At the ωB97M-V/C-PCM//B3LYP-D4 level, the aqueous cleavage of the Si-O bond of Si(C(CH3)3)(OH)2-OSiH3 (a cluster model of a low-k film or a silane's monolayer) by OH⁻ (associative pathway, 3 additional explicit waters, etchant concentration 1 mol/L) (remark: this method missed its lab check) shows a Gibbs energy of activation at 25 °C taken as the largest increase from the reactants or any preceding minimum of 70.9 kJ/mol and a log10 of the reaction rate per bond in 1/s from the Eyring equation at 25 °C with 1 M etchant of 0.4.

At the PBE0-D3(BJ)/SMD//B3LYP-D4 level, the aqueous cleavage of the Si-O bond of SiF3-OSi(OH)3 (a cluster model of SiO2) by OH⁻ with N(CH3)4⁺ (3 further explicit waters, etchant at 1 mol/L, its parts already together, an alternative to the lowest path found, associative path) (remark: this method missed its lab check) shows a Gibbs energy of activation at 25 °C taken as the largest increase from the reactants or any preceding minimum of 69.5 kJ/mol.

At the r2SCAN-D4/SMD//B3LYP-D4 level, the aqueous cleavage of the Ge-Si bond of GeH-Si at a corner of a ten-atom cage cut from silicon and capped with H, as on a (111) face, with Si elsewhere (a cluster model of SiGe) by water (pure water, 3 explicit water molecules added, direct reaction, no adduct formed) (remark: this method missed its lab check; ωB97M-V's barriers for Ge and SiGe are far above those from measured etch rates) shows a Gibbs energy of activation at 25 °C taken as the largest increase from the reactants or any preceding minimum of 190.5 kJ/mol and a log₁₀(k_TST/s⁻¹) per bond (pure H₂O, 25 °C) of -20.6.

According to ωB97M-V/SMD//B3LYP-D4, the aqueous cleavage of the Si-Si bond of SiH2(OH)-SiH2BH3⁻ (a cluster model of boron-doped silicon) by water (3 further explicit waters, in pure water, direct path with no adduct) (remark: this method missed its lab check) has a Gibbs energy of activation at 25 °C taken as the largest increase from the reactants or any preceding minimum of 176.7 kJ/mol and a log₁₀(k_TST/s⁻¹) per bond (pure H₂O, 25 °C) of -18.2.

At the PBE0-D3(BJ)/SMD//B3LYP-D4 level, Si–Si bond breaking by HF attack on Si(SiH3)3-SiH3 in water (cluster model for Si) (associative pathway, 3 additional explicit waters, etchant concentration 1 mol/L) (remark: this method missed its lab check) shows a Gibbs energy of activation at 25 °C taken as the largest increase from the reactants or any preceding minimum of 147.4 kJ/mol and a log10 of the reaction rate per bond in 1/s from the Eyring equation at 25 °C with 1 M etchant of -13.0.

At the LC-ωPBE-D3(BJ)/SMD//B3LYP-D4 level, Ge-Si bond oxidation in SiGe (modeled as a Ge(GeH3)(SiH3)(OH)-SiH3 cluster) by peracetic acid (PAA) in aqueous solution (extra explicit H2O: 3, etchant: 1 mol/L, reaction type: multistep oxidation) (remark: this method missed its lab check; ωB97M-V's barriers for Ge and SiGe are far above those from measured etch rates) shows a Gibbs energy of activation at 25 °C taken as the largest increase from the reactants or any preceding minimum of 89.3 kJ/mol and a log10 of the reaction rate per bond in 1/s from the Eyring equation at 25 °C with 1 M etchant of -2.8.

According to ωB97M-V/SMD//B3LYP-D4, the Si(NH2)3-NH2 + H2SO4 reaction in water (Si–N bond breaking, silicon nitride cluster model) (extra explicit H2O: 3, etchant: 1 mol/L, preassociated, mechanism: associative, path: alternative to lowest found) (remark: this method missed its lab check; ωB97M-V's Si-N barriers are far below those from measured etch rates) has a Gibbs energy of activation at 25 °C taken as the largest increase from the reactants or any preceding minimum of 36.0 kJ/mol.

At the r2SCAN-D4/SMD//B3LYP-D4 level, the aqueous cleavage of the Si-Si bond of SiF3-SiH3 (a cluster model of silicon) by water (3 further explicit waters, in pure water, associative path) (remark: this method missed its lab check) shows a Gibbs energy of activation at 25 °C taken as the largest increase from the reactants or any preceding minimum of 87.8 kJ/mol and a log₁₀(k_TST/s⁻¹) per bond (pure H₂O, 25 °C) of -2.6.